DFT results

N2 Nb1 Zr1 (P6̄), constrained to the ZrWN₂ lattice | SCAN+rVV10 | calculated band gap 0.00 eV
Sn1 V2 (I4/mmm) | r2SCAN meta-GGA | volume 15.7 Å³/atom